Calculated properties

1. PbSnSTe (space group Cm), (010) surface, 4.3 Å film: HISS (remark: doubtful: it includes the strain energy of another functional's geometry) surface energy 0.14 J/m^2
2. TaWSe4 (space group Pmma), sheet, 2 layers: HISS vacuum work function 5.64 eV